Calculated properties

With DFT (PBEsol), we obtain for Pb4GeS3Se2 [I4mm] a heat of formation of -0.47 eV atom⁻¹.
Calculations on HfRhPtAl [I-4m2] with DFT (PBEsol) (remark: doubtful) yield an intraband plasma frequency ωp (E ∥ ab) of 1.840 eV, an ωp ∥ c of 3.540 eV and a ρ0λ within the basal plane of 70.01 10⁻¹⁶ Ω m².
Calculations on rhombohedral HgCd4SeTe4 [R3m] (under biaxial strain of +1.5% in the (0001) plane, other dimensions fixed) with r2SCAN meta-GGA yield a mean distance to the closest neighbouring atom of 2.810 Å, a shortest Te–X distance (X in the first shell) of 2.851 Å and a largest Te–ligand distance in the first coordination shell of 2.862 Å.
Calculations on orthorhombic CsVTe3 [C2221] (using the CsVSe3 cell parameters) with PET-OMat-S (machine-learned potential) (remark: without LO-TO splitting) yield a maximum zone-center phonon frequency (no LO-TO splitting) of 297 cm-1.
Calculations on monoclinic CsKCdO2 [C2/m] with DFT (PBEsol) (remark: doubtful) yield a mean clamped-ion dielectric constant of 4.010 and a directionally averaged long-wavelength refractive index of 2.002.
Calculations on cubic LiNi7 [Fm-3m] (using the PtNi7 cell parameters) with r2SCAN meta-GGA (remark: without LO-TO splitting) yield a maximum zone-center phonon frequency (no LO-TO splitting) of 437 cm-1.
Calculations on monoclinic ZnPb3S4 [C2/m] with DFT (PBEsol) yield an average Zn-site bond length (6 nearest neighbors) of 2.627 Å.
Calculations on tetragonal Nb2Ga [I4/mmm] with HSE06 hybrid DFT yield a calculated bandgap energy of 0.00 eV.
With PET-MAD-S 1.6 (machine-learned potential), we obtain for orthorhombic AcLuTe3 [Cmcm] a cell volume per atom of 34.7 A^3/atom.
With PET-MAD-S 1.6 (machine-learned potential), we obtain for rhombohedral CsBrF2 [R-3m] (remark: doubtful: it relaxed to a cell whose proportions differ from the given one's by over 8%; without LO-TO splitting) a maximum zone-center phonon frequency (no LO-TO splitting) of 472 cm-1.
With HSE06 hybrid DFT, we obtain for TaCu2In [Fm-3m] (+2% biaxial strain in the (110) plane) a cell volume per atom of 15.8 A^3/atom.
Calculations on orthorhombic SrCu3O4 [Cmmm] ([010] axis strained uniaxially by -1%) with MACE-MPA-0 (machine-learned potential) (remark: without LO-TO splitting) yield a maximum zone-center phonon frequency (no LO-TO splitting) of 518 cm-1.
Calculations on cubic La3YO [Pm-3m] (at 1 GPa) with r2SCAN meta-GGA yield a unit-cell edge length a of 5.161 Å, a theoretical density of 6.300 g/cc, a mean distance to the closest neighbouring atom of 2.794 Å, a shortest O–X distance (X in the first shell) of 2.581 Å, a largest O–ligand distance in the first coordination shell of 2.581 Å and a relative volume variation of -1.831 %.
With PBEsol+D3(BJ), we obtain for tetragonal K2Mg2PAs [P4mm] a calculated bandgap energy of 1.39 eV.
Calculations on orthorhombic CdZnSeTe [Pmm2] with PET-MAD-S 1.6 (machine-learned potential) yield a cell volume per atom of 28.6 A^3/atom.
With DFT (PBEsol), we obtain for orthorhombic CsAuCdTe2 [Cmme] a mean clamped-ion dielectric constant of 6.759 and a directionally averaged long-wavelength refractive index of 2.600.
With r2SCAN meta-GGA, we obtain for Ti3Ta3Si4 [Amm2] a unit-cell edge length a of 3.439 Å, a b-axis lattice constant of 9.413 Å, a unit cell dimension c of 9.458 Å, a theoretical density of 8.664 g/cc and a mean distance to the closest neighbouring atom of 2.502 Å.
Calculations on rhombohedral LaPd2In [R-3m] with HISS yield a lowest optical-branch frequency at the BZ center (negative for an imaginary mode) of 78.04 cm-1.
Calculations on rhombohedral ZnCd4S2Se3 [R3m] (biaxially strained by +1% in the (0001) plane) with Stillinger-Weber (force field) yield a cell volume per atom of 25.8 A^3/atom.
Calculations on monoclinic YLu2F3Br6 [C2/m] with HSE06+D3(BJ) (remark: doubtful) yield a directional harmonic mean hole mass ⟨1/mh*⟩⁻¹ of 1.266 mₑ.
With r2SCAN meta-GGA, we obtain for rhombohedral La3InS6 [R3] a heat of formation of -2.00 eV atom⁻¹.
Calculations on LN-type ZnSnO3 ([1-100] axis strained uniaxially by +4.5%) with DFT-LDA yield a strain energy per atom of 15.10 meV/atom and a σ_uniaxial (tensile > 0) of 9.785 GPa.
Calculations on tetragonal LaNiO2 [P4/mmm] (biaxially strained by -1.6% in the (001) plane) with PBEsol+DMFT yield a largest persistent d-electron local moment in the paramagnet of 0.683 Bohr magnetons, a maximum short-time (τ = 0) d-shell moment of 1.082 Bohr magnetons and a QP mass enhancement of 7.223.
Calculations on Al4AsSb3 [P3m1] (+3% uniaxial strain along [0001], other dimensions held) with PET-OMat-S (machine-learned potential) yield a strain energy per atom of 8.690 meV/atom and a σ_uniaxial (tensile > 0) of 3.122 GPa.